Simulation summary

Within rMS-RPBEl, Mo4 Pd5 Pt3 (space group C2, No. 5) (remark: doubtful: it includes the strain energy of another functional's geometry) is found to have an energy of mixing from MoPt2 and MoPd2 in the Immm structure of -18.27 meV/atom.